First-principles data

Task: estimate the r2SCAN+rVV10 result for Rb2VS3 [Cmcm].
Answer: E_above_hull 27 meV/atom, cohesion energy 4.01 eV atom⁻¹ and theoretical density 3.23 g/cm³